Simulation summary

- 4H-SiC in P63mc, no. 186, substitutional Cr on the Si site (Cr_Si), 4H phase, Si h-site, charge q = 0, 2 unpaired spins: PBEsol (partly with r2SCAN force constants) + T-matrix (remark: not checked against measurements; leaves out scattering by the defect's spin or reorientation; from a small supercell, whose images affect the defect strongly) lowest phonon resonance frequency (sharp or broad resonance) in the scattering phase shifts 6.6 THz
- (101) surface of α-cristobalite SiO2 with 4.9 Q³ silanols per nm², reaction O-SiH2(NHtBu)* + HCOOH → O-SiH2(O2CH)* + tBuNH2 (co-reactant's ligand exchange; following O-H* + SiH2(NHtBu)2 → O-SiH2(NHtBu)* + tBuNH2; the grafted Si is bonded to one O of the surface), lateral cell size 1.63 nm²: HSE06-D3(BJ)//r2SCAN+rVV10 with a CCSD(T) cluster correction (remark: not checked against measurements) E_ads before reaction (negative = bound) -0.73 eV, reaction energy with reactants and products at infinite separation -0.04 eV
- amorphous InGaO_x (In/Ga = 1/2), O atom (neighbours Ga at 1.85 Å (which has 5 O), Ga at 1.98 Å (5 O), In at 2.23 Å (6 O)), pristine, quenched model 7, 1 eV broadening, energies calibrated against the measured ZnO peak: r2SCAN with half a core hole (remark: such values missed their lab check; a learned potential made the glass) photon energy of the 5th of 5 absorption maxima at the oxygen K edge 546.2 eV
- Ga-site vacancy close to the Al2O3/In0.5Ga0.5As(110) interface, interface 1, upper (110) surface of In0.5Ga0.5As adjoining Al2O3: site 1.0 Å within In0.5Ga0.5As, bonded to 3 As + 1 O: DFT-HSE06 (remark: one site in one model; the defect moves or rebonds away from this site) total spin moment in charge state +2 1 Bohr magnetons, minimum arsenic–arsenic separation across the vacancy in the +2 charge state 2.43 angstrom, Hirshfeld spin on the main spin-bearing atom, As, q = +2 0.62 Bohr magnetons